DFT-r2SCAN predicts that ZnAs [Cm] has a hyperbolic bandwidth of 0.11 eV and an average interband dielectric loss factor ε″ over the 800–2500 nm band of 4.2.
DFT-r2SCAN predicts that InCu$_{3}$Y$_{2}$ [Fmmm] has a hyperbolic bandwidth of 0.00 eV and an average interband dielectric loss factor ε″ over the 800–2500 nm band of 36.
DFT-r2SCAN predicts that Cu$_{2}$Zr [I4/mmm] has a hyperbolic bandwidth of 0.00 eV and an average interband dielectric loss factor ε″ over the 800–2500 nm band of 32.
DFT-r2SCAN gives BiPd$_{2}$La [Pmmn] a hyperbolic bandwidth of 0.00 eV and an average interband dielectric loss factor ε″ over the 800–2500 nm band of 29.
DFT-r2SCAN gives AlZn$_{4}$Ag$_{2}$ [R$\bar{3}$m] a hyperbolic bandwidth of 0.00 eV and an average interband dielectric loss factor ε″ over the 800–2500 nm band of 93.
DFT-r2SCAN predicts that SrLa3Rh8 [R3m] has a hyperbolic bandwidth of 0.00 eV and an average interband dielectric loss factor ε″ over the 800–2500 nm band of 50.
DFT-r2SCAN gives CaNiGa3Ge [I4mm] a hyperbolic bandwidth of 0.00 eV and an average interband dielectric loss factor ε″ over the 800–2500 nm band of 46.
DFT-r2SCAN gives Zr$_{5}$Hf [Cmmm] a hyperbolic bandwidth of 0.00 eV and an average interband dielectric loss factor ε″ over the 800–2500 nm band of 29.
r²SCAN+rVV10 predicts that Zn$_{3}$Ba$_{5}$ [P4/mmm] has a hyperbolic bandwidth of 0.00 eV and an average interband dielectric loss factor ε″ over the 800–2500 nm band of 25.
DFT-r2SCAN gives Ag$_{4}$Cu [I4/mmm] a hyperbolic bandwidth of 0.00 eV and an average interband dielectric loss factor ε″ over the 800–2500 nm band of 5.7.
DFT-r2SCAN predicts that Ti2MnFe3 [R-3m] has a hyperbolic bandwidth of 0.00 eV and an average interband dielectric loss factor ε″ over the 800–2500 nm band of 43.
DFT-r2SCAN predicts that Pt$_{2}$MoMg [P4/mmm] has a hyperbolic bandwidth of 0.00 eV and an average interband dielectric loss factor ε″ over the 800–2500 nm band of 41.
DFT-r2SCAN gives Al$_{2}$AgMg$_{6}$ [P$\bar{6}$2m] a hyperbolic bandwidth of 0.00 eV and an average interband dielectric loss factor ε″ over the 800–2500 nm band of 69.
DFT-r2SCAN gives Al$_{4}$Zn$_{3}$PdCa$_{2}$ [P$\bar{4}$m2] a hyperbolic bandwidth of 0.00 eV and an average interband dielectric loss factor ε″ over the 800–2500 nm band of 26.
DFT-r2SCAN predicts that La3Zn2In [Cmmm] has a hyperbolic bandwidth of 0.00 eV and an average interband dielectric loss factor ε″ over the 800–2500 nm band of 33.
DFT-r2SCAN gives CaAu8Sn2 [Immm] a hyperbolic bandwidth of 0.00 eV and an average interband dielectric loss factor ε″ over the 800–2500 nm band of 55.
DFT-r2SCAN predicts that Sn$_{3}$La [P6$_{3}$/mmc] has a hyperbolic bandwidth of 0.00 eV and an average interband dielectric loss factor ε″ over the 800–2500 nm band of 47.
DFT-r2SCAN gives Y2Cu2Ga3 [C2/m] a hyperbolic bandwidth of 0.00 eV and an average interband dielectric loss factor ε″ over the 800–2500 nm band of 39.
DFT-r2SCAN predicts that Pt$_{4}$Y$_{3}$Ge$_{2}$ [C2/m] has a hyperbolic bandwidth of 0.00 eV and an average interband dielectric loss factor ε″ over the 800–2500 nm band of 39.
DFT-r2SCAN gives AgCu3Se3 [R-3] a hyperbolic bandwidth of 0.00 eV and an average interband dielectric loss factor ε″ over the 800–2500 nm band of 14.
r²SCAN+U gives Mn$_{2}$Sr$_{3}$O$_{5}$Cl$_{2}$ [I4/mmm] a hyperbolic bandwidth of 0.38 eV and an average interband dielectric loss factor ε″ over the 800–2500 nm band of 2.9.
DFT-r2SCAN gives Ga$_{2}$Au$_{4}$Ca [I4/mmm] a hyperbolic bandwidth of 0.00 eV and an average interband dielectric loss factor ε″ over the 800–2500 nm band of 62.
DFT-r2SCAN predicts that In$_{3}$Hg$_{2}$NiY$_{3}$ [P$\bar{6}$2m] has a hyperbolic bandwidth of 0.07 eV and an average interband dielectric loss factor ε″ over the 800–2500 nm band of 34.
DFT-r2SCAN gives BaCa2Al [P4mm] a hyperbolic bandwidth of 0.00 eV and an average interband dielectric loss factor ε″ over the 800–2500 nm band of 41.
DFT-r2SCAN predicts that Ga$_{2}$AuLa [Cmcm] has a hyperbolic bandwidth of 0.00 eV and an average interband dielectric loss factor ε″ over the 800–2500 nm band of 26.
r²SCAN+rVV10 predicts that Bi$_{6}$In$_{12}$Mg [R$\bar{3}$m] has a hyperbolic bandwidth of 0.00 eV and an average interband dielectric loss factor ε″ over the 800–2500 nm band of 95.
r²SCAN+rVV10 predicts that Sn$_{2}$AgSe$_{3}$S [R$\bar{3}$m] has a hyperbolic bandwidth of 0.00 eV and an average interband dielectric loss factor ε″ over the 800–2500 nm band of 0.38.
DFT-r2SCAN gives Mg8Ag [I4/mmm] a hyperbolic bandwidth of 0.00 eV and an average interband dielectric loss factor ε″ over the 800–2500 nm band of 51.
DFT-r2SCAN predicts that ZrTa2Nb3 [P4/mmm] has a hyperbolic bandwidth of 0.00 eV and an average interband dielectric loss factor ε″ over the 800–2500 nm band of 38.
DFT-r2SCAN gives Mg4Pd3Cu [R-3m] a hyperbolic bandwidth of 0.00 eV and an average interband dielectric loss factor ε″ over the 800–2500 nm band of 9.1.
DFT-r2SCAN gives Au$_{2}$La$_{4}$N [I4/mmm] a hyperbolic bandwidth of 0.00 eV and an average interband dielectric loss factor ε″ over the 800–2500 nm band of 23.
DFT-r2SCAN gives AuIn [P63/mmc] a hyperbolic bandwidth of 0.00 eV and an average interband dielectric loss factor ε″ over the 800–2500 nm band of 30.